First-principles data

DFT-r2SCAN gives Nb₄Ti₄Pb₃Ba₄O₂₄ (P-43m, No. 215) an atomic volume of 13.2 Å³ per atom.
r2SCAN+U gives sodium lead nickel oxide (Na₂PbNiO₄) (C2/c, No. 15) (remark: without scattering by spins) a lattice thermal conductivity along the a axis at 300 K from the Boltzmann transport equation with r2SCAN+U of 3.60 W/mK, a κ_lat,b (300 K, BTE, r²SCAN+U) of 4.49 W/mK, a phonon thermal conductivity in the c direction at 300 K from the BTE with r2SCAN+U force constants of 5.55 W/mK, a largest principal value of the r2SCAN+U BTE lattice thermal conductivity tensor at 300 K of 5.55 W/mK and an orientation-averaged κph at 300 K with all elements monoisotopic (Boltzmann transport, r2SCAN with a Hubbard U correction) of 4.49 W/mK.
r2SCAN+rVV10 gives Na₃PSe₄ (P-42₁c, No. 114) a B0 of 25 GPa.
DFT-r2SCAN predicts that copper magnesium telluride (Cu₂MgTe₂) (P-3m1, No. 164) has a formation enthalpy of -0.36 eV/atom.
strained cells' levels (r2SCAN, without spin-orbit coupling) predicts that SbAs (Pnma, No. 62) (temperature: 300, bands: hse06, carriers: electrons, doping: 19) has a conduction-band deformation potential of 5.4 eV.
r2SCAN+U gives spinel Rh₂MnO₄ a net magnetic moment μ of 0.00 Bohr magnetons per atom.
DFT-HSE06 predicts that InSbS₃ (Pnma, No. 62) (carriers: electrons) has a min[E_CB2(k) − E_CB1(k)] for k near the CBM (HSE06, up to 5 eV) of 0.25 eV and a limited density-of-states mass md for electrons with the HSE06 hybrid functional of 0.96 mₑ.
DFT-PBEsol gives calcium thorium vanadium oxide (CaThV₂O₈) (I-4, No. 82) a B0 of 126 GPa.